Calculated properties

r2SCAN+rVV10 gives the reaction Ga(CH3)3(g) → Ga(CH3)2* + CH3* (dissociative adsorption; Ga(CH3)2 goes to the N atom and CH3 to the Ga atom) at two top atoms that face each other across a trough (bare Ga and bare N) on unpassivated clean GaN(10-10) surface (1.32 nm² cell) (remark: this method missed its lab check on barriers) an activation energy from the adsorbed state of 0.02 eV, a TS energy vs. separated reactants of -1.65 eV and an energy barrier of the reverse step of 0.36 eV.

r2SCAN+rVV10 on rev-vdW-DF2 geometries gives an ordered monolayer of the thiol C6H5F9S (R-SH → RS* + H*, R = 1H,1H,2H,2H-perfluorohexyl, H* on a surface anion) on bare wurtzite ZnO(10-10) (2.39 molecules per nm², 2 per cell) (remark: not checked against measurements) an energy change per molecule on reaction of the gas with the uncoated surface (negative if energy is released) of -2.63 eV.

RPBE on rescaled r2SCAN geometries gives cleavage through a sheet of In on Mo sites in the (100) plane of Mo in Im-3m (2.52 In per nm² or 1 per 4 primitive cells of the plane, neutral cell, cut between atomic planes 1.58 Å apart) (remark: the same calculation in r2SCAN missed its lab check; may be of another magnetic state) a segregation energy per In atom from the bulk to the relaxed fracture surface (negative for an embrittler) of -2.94 eV and a change in relaxed work of separation ΔW_sep/W_sep,0 relative to the pure crystal of -19.6 %.

PBEsol on r2SCAN geometries gives an extra Hf atom in amorphous InGaZnO4 (charge +4, mean over cells) (remark: not checked against measurements; a learned potential made the glass; a lower path may be missing) a ΔE‡ for 10 Å migration from the lowest-energy site of 4.16 eV.

G0W0@ωB97X-D3(BJ)//ωB97X-D3(BJ) gives gaseous AlH(AsH3) (name: (arsine)hydridoaluminium) (remark: not checked against measurements) an IE of occupied level 2, numbered from the top with degenerate levels merged of 10.2 eV, an IE of occupied level 3, numbered from the top with degenerate levels merged of 13.2 eV, an IE of occupied level 4, numbered from the top with degenerate levels merged of 13.9 eV, an IE of occupied level 5, numbered from the top with degenerate levels merged of 13.9 eV and an IE of occupied level 6, numbered from the top with degenerate levels merged of 21.4 eV.

r2SCAN+rVV10//rev-vdW-DF2 predicts that Ir(MeCp)(cod) adsorbed on Ir(111) precovered with 3.7 NH per nm² (1.61 nm² cell, cod: 1,5-cyclooctadiene) (remark: the same calculation in rev-vdW-DF2 missed its lab check on clean surfaces; the layer has a lower arrangement that the search missed; the search may have missed a lower arrangement of the layer; it binds differently on the clean surface) has a weakening of adsorption relative to the clean surface (positive if weaker) of 0.33 eV.

TASK on r2SCAN geometries predicts that GaAs (F-43m) with Sb on 1.56% of the As sites (3.4×10²⁰ cm⁻³) (periodic array of neutral dopants, at the undoped r2SCAN lattice, no spin-orbit coupling) (remark: not checked against measurements) has an impurity scattering potential for electrons (rms matrix element times cell volume) at q = 0.96 Å⁻¹ and 0.43 eV from the conduction band edge of 51 eV Å³.

r2SCAN on HSE06 geometries predicts that a Zn-for-Al substitution (ZnAl) in wurtzite aluminium nitride in P63mc (charge +1, spin 1, about Cs symmetry) has a net spin magnetization summed over all Al sites of 0.01 electrons, a net spin magnetization summed over all N sites of 1.88 electrons and a net spin magnetization summed over all Zn sites of 0.11 electrons.

LAK on r2SCAN geometries gives an O atom (bonded to 3 In; to 4 In without the defect; 3.14 Å from the defect) at interstitial H (charge -1; as a hydroxyl; nearest metals Ga at 2.5 Å, Ga at 2.6 Å, Ga at 2.6 Å, In at 2.8 Å and In at 2.8 Å) in amorphous In-Ga-Zn oxide (In:Ga:Zn = 3:2:1) (remark: such values missed their lab check; a learned potential made the glass; it may ionize in a larger cell; metals trap two of the electrons, and in HSE06 such forms are almost never as stable as charge +1; includes a lasting rearrangement of the glass) a nuclear quadrupole coupling constant C_Q of ¹⁷O of 3.35 MHz.

DD-PBE0 on HSE06 geometries gives a Mg-for-Al substitution adjacent to an Y-for-Al substitution (MgAl–YAl) in alpha-aluminium oxide (charge +1, spin 1, about C1 symmetry, nucleus: Al with 6 O at 1.80 to 2.13 Å, 2.13 Å from the atom with the most spin) a ²⁷Al C_Q of 7.13 MHz and a net unpaired spin inside the atomic Voronoi polyhedron of -0.014 electrons.

a mean-field microkinetic model on rev-vdW-DF2 (worse than guessing on published processes) predicts that thermal ALD of Ni on Ni(111) from NiCl2, then NH3, then H2 (doses: 10 Pa for 2 s then 100 Pa for 10 s then 100 Pa for 10 s, with 5 s purges) (remark: this model missed its lab check; depends on steps whose barriers are unknown; growth may be false or begin too cold, as the functionals may put it too far downhill; self-limited growth) has a net per-cycle Ni growth at 300 °C of 3.5 atoms/nm².

r2SCAN+rVV10 predicts that a Pca2_1 Hf0.5Zr0.5O2(001) ferroelectric capacitor with Si-terminated CoSi2(001) electrodes under short-circuit boundary conditions (8 cation planes thick, ordered alloy, fluorite-type CoSi2 strained to fit the film, abrupt single-domain model, polarization counted from cubic fluorite, with 1/2 O removed and 1/2 N added for each outermost cation at its top interface, polarized away from the top interface, at the interface that the polarization points away from) (remark: not checked against measurements; the electrode is strained by up to 5.1%) has a maximum vertical offset Δz of the film's O from its outermost cations (positive toward the electrode) of 1.11 Å.

r2SCAN gives a Zn-for-Si substitution (ZnSi) in 3C-carborundum in F-43m (net spin 2 μB at charge 0 and 1 μB at charge -1) (remark: from an extrapolated curve; such values missed their lab check) a Franck–Condon energy E_FC in final charge state 0, from the ground-state geometry of initial charge state -1 of 0.20 eV and a mean number of phonons emitted (Huang–Rhys factor) on relaxing in charge state 0 from the charge -1 geometry of 3.7.

RPBE//r2SCAN+rVV10 gives the etch step (*As)2(*AsH)GaF → the surface without it + GaF(g) (GaF leaving; once the site has reacted with 1 HF) on bare GaAs(110) slab (1.35 nm² cell) (remark: not checked against measurements; a spin crossing wasn't calculated; it's only for a move to another site; the saddle may be that of another motion) a ΔE_overall (maximum of later-state minus earlier-state energy, incl. desorption) of 2.17 eV.

DD-PBE0 on HSE06 geometries predicts that N on O's site next to N on O's site in HfZrO4 in Pc (polar orthorhombic phase, Hf and Zr in alternate (001) planes, charge +3, spin 1/2, on the O site with 2 Hf and 1 Zr at a mean 2.11 Å and the O site with 2 Hf and 2 Zr at a mean 2.19 Å, about C1 symmetry, nucleus: O with 1 Hf at 2.01 Å and 2 Zr at 2.05 to 2.13 Å, 2.89 Å from the atom with the most spin) (remark: the sign means little, as η is near 1) has a ¹⁷O nuclear quadrupole coupling e²Qq/h of 0.99 MHz.

RPBE on r2SCAN geometries predicts that one impact of a neutral 25 eV Ar atom on α-quartz SiO2(0001) with 9.7 geminal silanols per nm², after adding 2.8 HF per nm² (incident along the normal, aimed at a point 0.1 Å from the highest Si atom, on a line that passes 1.57 Å from H 1.6 Å above the top and 1.78 Å from O 1.6 Å above the top, slab at 0 K, at the moment of the greatest force on the projectile) (remark: not checked against measurements; one trajectory, not a mean) has a potential energy change ΔE_pot from the resting slab and far-off projectile of 10.13 eV.

LAK on r2SCAN geometries gives an H atom (neighbours Ga at 1.60 Å (which has 3 O), In at 2.12 Å (5 O); nearest O at 2.51 and 2.75 Å) at an O vacancy holding one H (charge -1; as H on metal; the missing O was bonded to 1 In, 1 Ga and 1 Zn; nearest metals Ga at 1.7 Å, In at 2.0 Å, Zn at 2.2 Å, Ga at 3.2 Å and Ga at 3.7 Å) in amorphous In-Ga-Zn oxide (In:Ga:Zn = 1:4:1) (remark: such values missed their lab check, which had only other elements; a learned potential made the glass; metals trap two of the electrons, and in HSE06 such forms are almost never as stable as charge +1) a ²H NMR quadrupolar coupling parameter C_Q of 0.080 MHz and a η_Q of 0.10.

r2SCAN molecular dynamics gives the recoil ejection of HfF from the surface of OH-covered amorphous HfO2 (6.7 nm⁻²) whose OH was then replaced by F at 6.7 nm⁻² (kick along the outward normal to the group HfF as a whole, which has 2 Hf-O and 3 Hf-F bonds to the surface and whose Hf lies 1.90 Å below the highest atom, 1.19 nm² cell at 0 K, one trajectory after a recoil of 16.91 eV, the departing fragment being the kicked atoms with any ligands that hung on them, less any that have broken away) (remark: a learned potential made the glass) a sphere-projected magnetic moment of the leaving fragment at 14.26 fs of 0.00 μ_B, a sphere-projected magnetic moment of the leaving fragment at 26.52 fs of 0.00 μ_B, a sphere-projected magnetic moment of the leaving fragment at 42.92 fs of 0.00 μ_B, a sphere-projected magnetic moment of the leaving fragment at 66.58 fs of 0.00 μ_B, a sphere-projected magnetic moment of the leaving fragment at 95.23 fs of 0.00 μ_B and a sphere-projected magnetic moment of the leaving fragment at 133.89 fs of 0.00 μ_B.

dielectric-dependent r2SCAN hybrid on r2SCAN geometries predicts that Mg_Ga at the P core of the 30° Shockley partial dislocation in gallium(III) phosphide in F-43m (Burgers vector 1/6⟨112⟩, line along ⟨110⟩, glide plane (111), core structure: glide set, with its core atoms paired along the line, one defect per 15.4 Å of line) (remark: the same calculation in r2SCAN missed its lab check in Si; includes the potential of a charged line, which depends on the cell) has a defect–dislocation binding energy for q = -1, positive for attraction of 0.70 eV.

r2SCAN predicts that an O atom (bonded to 2 Ga and 1 Zn; 2.91 Å from the defect) at an O vacancy holding one H (charge -1; as H on metal; the missing O was bonded to 2 Ga and 1 Zn; nearest metals Ga at 1.8 Å, Ga at 1.9 Å, Ga at 3.1 Å, Ga at 3.1 Å and Zn at 3.3 Å) in amorphous GaZnO_x (Ga/Zn = 2/1) (remark: not checked against measurements; a learned potential made the glass; metals trap two of the electrons; without the cell's charged background, about 0.2 eV higher per unit of positive charge; with the core hole its sign may differ) has an initial-state O 1s core-level shift (CLS) from the mean O binding energy in the defect-free film of -0.11 eV and an initial-state O 1s core-level binding energy shift relative to the same atom in the defect-free structure of 0.27 eV.

r2SCAN+rVV10 predicts that one adsorbed molybdenum atom at a step with a triangular microfacet (B type) on the (0001) surface of magnesium (remark: the adatom is metastable, as it's lower once it enters or rearranges the surface; functionals disagree on its spin) has an energy at the lower step edge relative to the terrace of -0.871 eV.

PBEsol predicts that the surface step with line direction [011] on the (100) plane of cobalt metal in Fm-3m (unreconstructed, one layer high, from the vicinal (3 -1 1) surface with terraces 3.7 Å wide) (remark: the same calculation in r2SCAN+rVV10 missed its lab check) has a ledge formation energy per edge repeat unit of 189 meV and a step energy per unit length of 77.2 meV/Å.

HSE06 on r2SCAN geometries predicts that a Ga atom (bonded to 4 O; 2.80 Å from the defect) at an O vacancy with one H 2.4 Å away (charge -1; as H on metal; the missing O was bonded to 2 Ga and 1 Zn; the metals nearest to the vacant site are Ga at 1.5 Å, Zn at 1.7 Å, Ga at 2.1 Å, Ga at 2.6 Å and Ga at 2.9 Å) in amorphous Ga-Zn oxide (Ga:Zn = 5:1) (remark: such values missed their lab check; a learned potential made the glass; metals trap two of the electrons) has a C_Q (e²qQ/h) of ⁷¹Ga of -24.0 MHz.

HSE06 on r2SCAN geometries gives AlAs (F-43m) with C replacing 3.12% of the Al atoms (6.8×10²⁰ cm⁻³) (periodic array of neutral dopants, at the undoped r2SCAN lattice, no spin-orbit coupling) (remark: not checked against measurements) a magnetic moment per impurity atom of 1 μ_B, a magnetic moment of the carbon atom of 0.12 μ_B and a magnetic moment on the atoms neighboring C of 0.18 μ_B.

DD-r2SCAN predicts that Bi on Si's site next to Pt on Si's site in diamond cubic Si in Fd-3m (in its lowest form at each charge) (remark: the spin is unsure) has a lowest principal value of the defect elastic dipole, q = +1, Fermi energy at the valence-band maximum (expansion positive) of 3.1 eV, an intermediate principal double-force moment of the defect (elastic dipole, positive = expansive), charge +1, Fermi level at the top of the valence band of 3.1 eV and a highest elastic dipole principal value for the defect with charge +1, Fermi level at the top of the valence band (expansion positive) of 20.2 eV.

ωB97M-V//ωB97X-D3(BJ) gives an intermediate of the gas-phase ligand exchange Rh(hfac)(CO)2 + AlH(CH3)2 → RhH(CO)2 + Al(hfac)(CH3)2 (singlet, with both the old and the new bonds; hfac: hexafluoroacetylacetonate) (remark: not checked against measurements) an enthalpy relative to the separated reactants at 298 K of -135.9 kJ/mol.

DD-r2SCAN predicts that a C-for-O substitution (CO) in B1 magnesia (net spin 2 μB at charge +2 and 3 μB at charge +1) (remark: one charge is never the lowest (negative U); such values missed their lab check) has a vertical photoluminescence energy for electron capture at charge +2 of 1.25 eV and a vertical hole photoionization energy of the defect in charge state +2 of 7.37 eV.

r2SCAN gives an O atom (neighbours Zn at 1.98 Å (which has 4 O), In at 2.18 Å (5 O), In at 2.23 Å (6 O), Zn at 2.24 Å (3 O); 3.2 Å from the defect) at an O vacancy (charge 0; the missing O was bonded to 3 Zn; nearest metals Zn at 1.5 Å, Zn at 1.7 Å, Zn at 1.7 Å, Zn at 2.9 Å and Zn at 3.2 Å) in amorphous InZnO_x (In/Zn = 1/2) (remark: not checked against measurements; a learned potential made the glass; with the core hole its sign may differ) an initial-state O 1s core-level shift (CLS) from the mean O binding energy in the defect-free film of 0.10 eV and an initial-state O 1s core-level binding energy shift relative to the same atom in the defect-free structure of -0.19 eV.

r2SCAN ΔSCF gives the nearest metal to an H on metal at interstitial H (charge -1) in amorphous multicomponent oxide with In, Ga and Zn cations in a mole ratio of 2:1:3 (remark: not checked against measurements; a learned potential made the glass; without the cell's charged background, about 0.2 eV higher per unit of positive charge; some sites include a lasting rearrangement of the glass; most sites probably have a lower form) an average In 3d BE shift for the 3 sites with 4 O and 1 H nearest neighbors (vs. the In mean in the defect-free film) of -0.13 eV and an average In 3d BE shift for the 3 sites with 5 O and 1 H nearest neighbors (vs. the In mean in the defect-free film) of -0.17 eV.

ωB97M-V/SMD//B3LYP-D4 with no outer waters gives aqueous [Mn(C2H3N3)2(H2O)4]²⁺ (octahedral, sextet, ligand bound by 2 ring N, protonated at ring N ×2; ligand, in any protonation state: 1,2,4-triazole) a lowest Wiberg bond order from Mn to the ligand's ring N of 0.18, a highest Wiberg bond order from Mn to the ligand's ring N of 0.19, a lowest Mn–OH2 Wiberg bond index of 0.14 and a greatest Mn–O_w Wiberg index among the water ligands of 0.15.

r2SCAN ΔSCF on r2SCAN+rVV10 geometries predicts that a surface O atom (bonded to 2 Zr, and to C of the adsorbate; level with the adsorbate-free surface's top heavy atom) beside intact adsorbed dicobalt hexacarbonyl tert-butylacetylene on pristine (-111) facet of m-ZrO2 (coverage 0.75 per nm²) (remark: its lab check passed, but had no case like this; at best metastable, as a reacted form is lower) has an O 1s initial-state shift vs. the substrate line of 0.71 eV.

optB88-vdW//rev-vdW-DF2 predicts that the reaction Cu(acac)2(g) + 5/2 [AlH(CH3)2]2(g) → CuAl(s) + 2 Al(acac)(CH3)2(g) + 2 Al(CH3)3(g) + 5/2 H2(g) (acac: acetylacetonate) (remark: this method missed its lab check, putting depositions too far uphill) has a ΔE_elec of reaction of -3.83 eV, a reaction Gibbs energy at 200 °C with all gaseous species at partial pressures of 1 bar of -5.84 eV, a reaction Gibbs energy at 300 °C with all gaseous species at partial pressures of 1 bar of -6.22 eV and a reaction Gibbs energy at 400 °C with all gaseous species at partial pressures of 1 bar of -6.61 eV.